Crystal & System & Method & Remark & Quadrupole coupling C_Q of ¹⁷O [MHz] & Field-gradient asymmetry η \\
\hline
amorphous InGaZnO₄ & O atom (bonded to 1 In and 2 Zn; 3.45 Å from the defect) at an O vacancy (charge +2; the missing O was bonded to 1 In and 3 Zn; nearest metals Zn at 2.0 Å, Zn at 2.1 Å, In at 2.3 Å, Zn at 2.6 Å and In at 3.2 Å) & DFT (r2SCAN) & such values missed their lab check; a learned potential made the glass & -0.90 & 0.41 \\